At the r2SCAN level, Ir6 Mn1 W1 in P4/mmm shows a density of states at the Fermi energy of 0.57 per eV per atom.
At the r2SCAN level, In1 Sb2 Zr5 in I4/mcm shows a density of states at the Fermi energy of 0.55 per eV per atom.
At the r2SCAN level, Ge2 Ru2 Tb1 in I4/mmm shows a density of states at the Fermi energy of 0.44 per eV per atom.
At the r2SCAN level, Ni1 Sb4 Sn1 Zr10 in I422 shows a density of states at the Fermi energy of 0.68 per eV per atom.
At the r2SCAN level, Cu3 Rh1 Sb4 Sr2 in P-4m2 shows a density of states at the Fermi energy of 0.36 per eV per atom.
At the r2SCAN level, Hf3 Pd12 V1 in P4/mmm shows a density of states at the Fermi energy of 0.18 per eV per atom.
According to r2SCAN, Co1 Ga6 Ni2 in P-3m1 has a density of states at the Fermi energy of 0.47 per eV per atom.
At the r2SCAN level, Sc6IrGa2 in Immm shows a density of states at the Fermi energy of 0.50 per eV per atom.